According to r2SCAN, the (100) surface of Ag2ZnIn (space group I4/mmm) (4.1 Å film) (remark: doubtful) has a work function of 3.96 eV. According to PBEsol, the (110) surface of VNi2Al (space group Fm-3m) (6.1 Å film) has a work function of 4.58 eV.